Simulation summary

Mo (Im-3m), substitutional Sr impurity (SrMo), 3.12% Sr substitution / HISS / mean density of states in a window of roughly ±0.4 eV centred on E_F: 0.407 states/eV per atom
SSc2 (P63mc), neutral N interstitial defect (N_{i}), 24-atom host supercell / vdW-DF3-opt1 / mean density of states in a window of roughly ±0.4 eV centred on E_F: 0.815 states/eV per atom
AsC2SnZr4 (Amm2) / DFT-r2SCAN / mean density of states in a window of roughly ±0.4 eV centred on E_F: 0.322 states/eV per atom
HfPt2Se8Ti (P2/m), neutral Pt vacancy (VPt) (site 1 of 2), 24-atom host supercell / SCAN / mean density of states in a window of roughly ±0.4 eV centred on E_F: 0.308 states/eV per atom
AsMnRu2 (P4/mmm) / r²SCAN+rVV10 / mean density of states in a window of roughly ±0.4 eV centred on E_F: 0.517 states/eV per atom / spin polarization P close to the Fermi level: 65.99 % / maximum local spin moment: 3.627 Bohr magnetons
Ag2MnS4Sn (I-42m), Al-on-Sn substitution (AlSn), site fraction 1/4 / DFT-PBEsol / mean density of states in a window of roughly ±0.4 eV centred on E_F: 0.227 states/eV per atom / spin polarization P close to the Fermi level: 73.63 % / net spin magnetic moment per cell: 18.91 Bohr magnetons / maximum local spin moment: 3.967 Bohr magnetons
ZrMo2VS8 (Imm2), Sc substituting for Mo, 1 in 4 / DFT-PBEsol / mean density of states in a window of roughly ±0.4 eV centred on E_F: 0.631 states/eV per atom / net spin magnetic moment per cell: 0.005 Bohr magnetons / maximum local spin moment: 0.047 Bohr magnetons
Zr4VCN4 (P1) / DFT-HSE06 / mean density of states in a window of roughly ±0.4 eV centred on E_F: 0.313 states/eV per atom
AsIn3NSb (Cm), neutral In vacancy (VIn) (site 1 of 3), 36-atom host supercell / DFT-PBEsol / mean density of states in a window of roughly ±0.4 eV centred on E_F: 0.147 states/eV per atom
Ni4Pt3 (R-3m) / SOGGA / mean density of states in a window of roughly ±0.4 eV centred on E_F: 1.508 states/eV per atom / spin polarization P close to the Fermi level: -46.44 % / maximum local spin moment: 0.688 Bohr magnetons
CoPt4Ni2Cu (P4mm) / optPBE-vdW / mean density of states in a window of roughly ±0.4 eV centred on E_F: 1.214 states/eV per atom / spin polarization P close to the Fermi level: -33.69 % / maximum local spin moment: 1.869 Bohr magnetons
LaMgSn2 (I-42m) / HISS / mean density of states in a window of roughly ±0.4 eV centred on E_F: 0.204 states/eV per atom
Co3Ge6Ni3Zr (P31m) / r²SCAN+rVV10 / mean density of states in a window of roughly ±0.4 eV centred on E_F: 0.589 states/eV per atom
C15 Cr2Nb (Fd-3m) / DFT-r2SCAN / mean density of states in a window of roughly ±0.4 eV centred on E_F: 1.040 states/eV per atom
Al6Cu5Ni (Cmmm) / AM05 / mean density of states in a window of roughly ±0.4 eV centred on E_F: 0.234 states/eV per atom
C7Hf3Ta4 (Cm), N-on-C substitution (NC) (site 6 of 7), site fraction 1/21 / DFT-r2SCAN / mean density of states in a window of roughly ±0.4 eV centred on E_F: 0.255 states/eV per atom